First-principles data

Q: What does DFT-PBEsol give for 19H-SiC in P3m1 ([0001] axis strained uniaxially by +1.5%)?
A: The mean transverse strain is -0.131 %.

Q: What does DFT-PBEsol give for tetragonal ordered W₀.₅Mo₀.₅Si₂ in P4/mmm ([110] axis strained uniaxially by -1%)?
A: The mean transverse strain is 0.137 %.

Task: estimate the DFT-PBEsol result for ferroelectric LiNbO₃ in R3c ([11-20] axis strained uniaxially by -1%).
Answer: mean transverse strain 0.236 %

Task: estimate the DFT-PBE result for TaWC2 in P3m1 (-1.2% uniaxial strain along [1-100]).
Answer: mean transverse strain 0.456 %

Q: What does DFT-PBE give for trigonal ordered K₁.₅Na₀.₅CrO₄ in P-3m1 ([0001] axis strained uniaxially by -2%)?
A: The mean transverse strain is 0.396 %.

Task: estimate the DFT-PBEsol result for rhombohedral Ba₄HfO₆ in R-3c ([0001] axis strained uniaxially by +1%).
Answer: mean transverse strain -0.248 %

Q: What does DFT-PBEsol give for trigonal SnSi₂Ge₃ in P3m1 ([1-100] axis strained uniaxially by -1%)?
A: The mean transverse strain is 0.206 %.

Task: estimate the DFT-PBEsol result for tetragonal ordered Ta₀.₅Nb₀.₅Co₃ in P4/mmm ([001] axis strained uniaxially by +1.5%).
Answer: mean transverse strain -0.466 %

Task: estimate the DFT-PBEsol result for tetragonal Cr₃Fe₃Ni₂C₂ in P-4m2 ([110] axis strained uniaxially by +1.6%) (remark: doubtful).
Answer: mean transverse strain -0.442 %

Q: What does DFT-PBEsol give for rhombohedral Li₃Zr₂Ir₃B in R3m ([0001] axis strained uniaxially by -0.75%)?
A: The mean transverse strain is 0.196 %.

Task: estimate the DFT-PBE result for rhombohedral Hf₃ZrCN₃ in R3m ([0001] axis strained uniaxially by +1%).
Answer: mean transverse strain -0.251 %

Q: What does DFT-PBE give for rhombohedral ordered Ga₀.₅Al₀.₅P in R3m ([1-100] axis strained uniaxially by -3%)?
A: The mean transverse strain is 0.729 %.

Task: estimate the DFT-PBEsol result for tetragonal Fe₃Pt₂Ni₃ in P4mm ([110] axis strained uniaxially by -1.5%).
Answer: mean transverse strain 0.424 %

Q: What does DFT-PBEsol give for CuCo2O4 in R3m (+3% uniaxial strain along [0001])?
A: The mean transverse strain is -0.997 %.

Task: estimate the DFT-PBEsol result for O3-NaCoO2 in R-3m (-1.5% uniaxial strain along [0001]).
Answer: mean transverse strain 0.286 %

Task: estimate the DFT-PBEsol result for trigonal FeCoNi in P3m1 ([0001] axis strained uniaxially by +3%).
Answer: mean transverse strain -0.613 %